Computed values

We ran r2SCAN on r2SCAN+rVV10 geometries on a C atom (in C6H18HfN3; bonded to 3 H and N; one of 6 alike) of the adsorbed product of the step O-H* + Hf(NMe2)4 → O-Hf(NMe2)3* + HNMe2 on hydroxylated wurtzite ZnO(0001), with 5.6 bridging OH per nm² (coverage 0.92 per nm²) (remark: the slab has an unscreened polarization field; the product may have lower forms) and found that its C Bader charge (ground state) is 0.37 e, its net Bader charge of the core-ionized carbon atom, core-hole charge included is -0.72 e, its increase in the adsorbate's Bader electron population with the core hole (an overestimate of the charge transfer) is 0.19 and its range of initial-state C 1s core-level shifts among like atoms (max − min) is 0.41 eV. When an ordered monolayer of the silanetriol C12H25F3O3Si (O-H* + R-Si(OH)3 → O-Si(OH)2R* + H2O, R = 12,12,12-trifluorododecyl) on hydroxylated α-Al2O3(0001) slab with 15.3 bridging OH per nm² of surface (3.41 molecules per nm², 2 per cell) is calculated with r2SCAN+rVV10 on rev-vdW-DF2 geometries (remark: this kind of calculation missed its lab check; such changes were mostly too negative; the silanes aren't cross-linked), the work function change upon coating (vacuum level shift, no band bending) is 2.76 eV. We ran optB86b-vdW on r2SCAN geometries on Li interstitial migration in tetragonal AlTiN2 (I41/amd) (an ordered alloy) (remark: not checked against measurements) and found that its diffusion barrier along [001] is 0.86 eV, its 3D migration barrier is 1.33 eV and its E_sol of Li at the highest saddle point (μ_Li = E_bulk) is 5.13 eV. When a surface O atom (bonded to Ga, and to C of the adsorbate; 0.2 Å above the adsorbate-free surface's top heavy atom) beside intact adsorbed CO on bare, unpassivated amorphous InGaZnO4 (coverage 0.86 per nm²) is calculated with PBEsol ΔSCF on r2SCAN+rVV10 geometries (remark: its lab check passed, but had no case like this; one small patch, and a learned potential made the glass; a bond of the surface opens), the O 1s binding energy (referenced to the vacuum level of the adsorbate-free surface, calibrated to one measured line) is 537.36 eV and the O 1s chemical shift referenced to the substrate's own O 1s line is 1.27 eV. We ran DFT-r2SCAN on a complex of added hydrogen and a trivalent carbon center (back-bonded to three Si) near the interface in SiO2-covered 4H-SiC(11-20) (0.9 Å into the 4H-SiC from interface 2) (remark: one site in one model; a lower structure may be missing; the same calculation in HSE06 missed its lab check) and found that its binding energy (positive if bound) relative to interstitial H 6.8 Å into the 4H-SiC (Fermi level at the VBM of 4H-SiC) is 2.95 eV, its binding energy (positive if bound) relative to interstitial H 6.8 Å into the 4H-SiC (Fermi level at mid-gap of 4H-SiC) is 4.25 eV and its binding energy (positive if bound) relative to interstitial H 6.8 Å into the 4H-SiC (Fermi level at the CBM of 4H-SiC) is 2.12 eV. We ran DFT-PBEsol on Ir(111)-supported Au5 cluster (lowest form found, unreacted with the surface) (remark: the same calculation in r2SCAN+rVV10 missed its lab check) and found that its energy gain per atom on clustering of isolated adatoms (positive if clustering is favorable) is 0.24 eV, its formation energy per atom relative to the bulk metal is 0.13 eV, its mean adsorption energy per atom relative to free atoms (positive = exothermic) is 3.60 eV and its dissociation energy into adsorbed 3-atom and 2-atom clusters is 0.58 eV. We ran B2GP-PLYP-D3(BJ)//ωB97X-D3(BJ) on F atom elimination from MoF2(NH2) upon gas-phase electron capture to leave the MoF(NH2)⁻ anion (remark: not checked against measurements; a ground state's spin is unsure; spin-contaminated) and found that its thermochemical reaction threshold ΔE(0 K) is 4.79 eV. We ran PBE0-D3(BJ)/SMD//B3LYP-D4 on HF2⁻-mediated Si–O bond scission in the SiO2 model cluster Si(OSiH3)2(OH)-OH in water (3 further explicit waters, etchant at 1 mol/L, associative path) (remark: this method missed its lab check) and found that its Gibbs free energy of association of the separated reactants into the reactant complex at 25 °C is 7.9 kJ/mol, its ΔG_TS1 relative to the sum of the isolated reactants (Si–F bond making, T = 25 °C) is 56.1 kJ/mol, its ΔG for forming the first intermediate, an adduct, from the separate reactants at 25 °C is 33.8 kJ/mol, its Gibbs free energy of TS2 (2 H transfers) relative to the separated reactants at 25 °C is 42.8 kJ/mol, its Gibbs free energy of the second intermediate (adduct) relative to the separated reactants at 25 °C is 38.8 kJ/mol and its ΔG(separated reactants → product complex) at 25 °C is 12.8 kJ/mol. When the reaction Br* + H* → HBr(g) (recombinative desorption) at two neighbouring atoms of a step's edge (Ge-Br and Ge-H) on otherwise H-passivated Si(001)-2×1 surface with non-rebonded SB steps (4.73 nm² cell) is calculated with rev-vdW-DF2//r2SCAN+rVV10 (remark: r2SCAN+rVV10 missed its lab check on barriers; a spin crossing wasn't calculated; a state with two lone dangling bonds may have a lower, spin-polarized form; the saddle may be that of another motion), the E_a is 2.10 eV and the reverse activation energy from the adsorbed products is 0.02 eV. When a surface Hf atom (bonded to 4 O, and to S of the adsorbate; 0.8 Å below the adsorbate-free surface's top heavy atom) beside reacted H2S (split into SH (on Hf) and H (on O)) on clean monoclinic HfO2(001) surface (coverage 0.95 per nm²) is calculated with r2SCAN on r2SCAN+rVV10 geometries (remark: the surface is metastable, as it has a lower form; other products may be lower), the Hf Bader charge (ground state) is 2.47 e and the net Bader charge of the core-ionized hafnium atom, core-hole charge included is 2.56 e. We ran r2SCAN + Landauer transport on the Σ75 (7-51)[11-2] symmetric tilt grain boundary in rock-salt TiC (remark: this method missed its lab check on pure metals' clean boundaries) and found that its resistance-area product is 6.63 fΩ m², its 1 − T̄ (T̄ = mean electron transmission probability) is 68.0 % and its Landauer conductance divided by cross-sectional area is 0.1026 ×10¹⁵ S/m². We ran ωB97X-D3(BJ) on gaseous InMe2(PH3)⁻ (singlet, in loosely held pieces, anion of: dimethyl(phosphine)indium) and found that its zero-point vibrational energy is 2.524 eV. When a hydroxyl's H at interstitial H (charge -1; with two electrons trapped on metals) in non-crystalline In–Ga–Zn oxide with [In]:[Ga]:[Zn] = 2:1:1 is calculated with HSE06 on r2SCAN geometries (remark: such values missed their lab check, which had only other elements; a learned potential made the glass; most sites may ionize in a larger cell; some sites aren't minima in HSE06; most sites include a lasting rearrangement of the glass; most sites are probably less stable than at charge +1), the absolute ²H quadrupole coupling constant C_Q, averaged over the 4 sites where the attached O is coordinated by 1 In and 1 Ga is 0.219 MHz, the size of the quadrupole coupling C_Q of ²H (mean over the 3 sites where its O is bonded to 1 In, 1 Ga and 1 Zn) is 0.265 MHz and the absolute ²H quadrupole coupling constant C_Q, averaged over the 3 sites where the attached O is coordinated by 1 In and 2 Zn is 0.193 MHz. When the reaction HOCH2CH2OH(g) + e⁻ → CH2CH2OH⁺(g, rearranged) + OH(g) + 2e⁻ (parent molecule: ethylene glycol) is calculated with CCSD(T)//ωB97X-D3(BJ), the thermochemical reaction threshold ΔE(0 K) is 10.46 eV. We ran DFT-HSE06 on hexagonal Al3Ga2Ba3 (P63/mmc) (r2SCAN structure) and found that its areal ballistic conductance for transport normal to the (0001) plane is 0.237 ×10¹⁵ S/m², its areal ballistic conductance for transport normal to the (10-10) plane is 0.229 ×10¹⁵ S/m², its areal ballistic conductance for transport normal to the (11-20) plane is 0.231 ×10¹⁵ S/m² and its areal ballistic conductance for transport normal to the (10-11) plane is 0.240 ×10¹⁵ S/m². When an isolated 1.07 nm thick (001) slab of orthorhombic TiSi2 (Fddd) (with a the shortest axis and c the longest, 5 atomic layers) is calculated with RPBE on rescaled r2SCAN geometries (remark: not checked against measurements), the excess energy with respect to bulk at 0 K is 0.293 eV/atom and the (E − E_bulk)/A at 0 K (A the nominal surface area) is 1.75 J/m^2. We ran LAK ΔSCF on r2SCAN geometries on a metal with a share of the trapped electrons at interstitial H (charge -1; with two electrons trapped on metals) in amorphous In-Ga-O with In:Ga = 1:1 (remark: not checked against measurements; a learned potential made the glass; without the cell's charged background, about 0.2 eV higher per unit of positive charge; some sites may ionize in a larger cell; some sites aren't minima in HSE06; most sites include a lasting rearrangement of the glass; most sites are probably less stable than at charge +1) and found that its In 3d binding energy minus its mean value in the defect-free film (averaged over 23 In sites) is -0.55 eV, its lowest shift in In 3d core-electron binding energy (ΔCEBE) among 23 indium sites, measured from the indium mean in the defect-free film is -1.04 eV, its In 3d binding energy minus its mean over In atoms in the defect-free film, highest of 23 sites where the atom in question is In is -0.09 eV, its In 3d BE shift vs. the defect-free film's In mean (average of the 5 sites with 3 O as bonded neighbors) is -0.66 eV, its In 3d BE shift vs. the defect-free film's In mean (average of the 9 sites with 4 O as bonded neighbors) is -0.53 eV and its In 3d BE shift vs. the defect-free film's In mean (average of the 8 sites with 5 O as bonded neighbors) is -0.52 eV. We ran transition-state theory on r2SCAN+rVV10 on the reaction N-H* + MoO2Cl2 → N-MoO2Cl* + HCl at a full inhibitor layer of HCOOH (bound by HCOOH + NH2* → CHO2* + NH3; 4.3 per nm²) on a-Si3N4 with an areal density of 4.3 per nm² for NH2 and 4.3 per nm² for NH (1.16 nm² cell, gas at 10 Pa) (remark: not checked against measurements; an unconfirmed saddle; its edge-sharing tetrahedra may be unusually reactive; one patch of a glass that a learned potential made; the slab has a lower form; with estimated vibrations) and found that its base-10 logarithm of the Arrhenius A factor for reaction from the adsorbed precursor state in s⁻¹ at 400 °C is 13.2 and its log k (base 10, k in s⁻¹) for the surface reaction from the adsorbed state at 400 °C is 4.7. When the etch reaction CoCl2(s) + PEt3(g) → CoCl2(PEt3)(g) of crystalline CoCl2 (R-3m) is calculated with ωB97M-V//r2SCAN+rVV10 (remark: only r2SCAN+rVV10 has a lab check's verdict; another spin state is close in energy), the energy change of the overall reaction per etched atom is 0.94 eV. We ran optB88-vdW//rev-vdW-DF2 on cyclo[CCHCHCHCHCH](ads) → cyclo[CCCHCHCHCH](ads) + H(ads) on the mixed Ru/Si-terminated (110) surface of CsCl-structured RuSi (remark: not checked against measurements) and found that its reaction energy E_rxn, non-interacting separate adsorbates is 0.55 eV. When tetragonal P42/nmc HfO2 with Mg substituting 6.25% of the cation sites and charge-compensating vacancies on 3.12% of the O sites (clamped to the polar phase's (111) plane at +2% biaxial strain, in its own lowest orientation, one quasi-random Hf30Mg2O62 cell) is calculated with r2SCAN+rVV10 (remark: the tetragonal cell is distorted, and is tetragonal only on average), the CN_eff(Mg) is 4.9, the mean interatomic distance from Mg to its bonded neighbors is 2.051 Å, the CN_eff(Hf) is 6.6, the mean interatomic distance from Hf to its bonded neighbors is 2.138 Å, the CN_eff(O) is 3.4 and the mean interatomic distance from O to its bonded neighbors is 2.138 Å. When polar orthorhombic (Pca21) Hf0.5Zr0.5O2 with Mg on 3.12% of the cation sites and compensating vacancies on 1.56% of the O sites (clamped to the polar phase's (001) plane at +2% biaxial strain, in its own lowest orientation, one quasi-random Zr16Hf15MgO63 cell) is calculated with r2SCAN+rVV10, the CN_eff(O) is 3.3 and the mean interatomic distance from O to its bonded neighbors is 2.141 Å. When the reaction Si-C + NH3 → Si-NH2 + H-C of one molecule with one Si-C bond in Si28B24N54C8H10 model of amorphous SiBCN with 8 at.% hydrogen (at one 1.93 Å bond picked for a low transition state, with the attacked Si bonded to 3 N and 1 C, and the leaving C to 2 B and 2 Si at angles of 95°, 112° and 129° to the bond) is calculated with rev-vdW-DF2 on r2SCAN+rVV10 geometries (remark: not checked against measurements; the glass is a bond-switching model; this glass's gap and easiest reactions may be those of defects), the energy of the pre-reaction complex relative to the gas-phase molecule and the bare glass is -0.70 eV. We ran harmonic transition-state theory on optB88-vdW//rev-vdW-DF2 on the reaction cyclo[CH(SiI3)CHCHCHCH]* → cyclo[CH(SiI2)CHCHCHCH]* + I* on Si-terminated hexagonal MoSi2(10-11) (remark: the same calculation in rev-vdW-DF2 missed its lab check on barriers; the surface itself rearranges) and found that its base-10 logarithm of the per-site reverse rate constant in s⁻¹ at 300 °C and unit coverages is -0.6.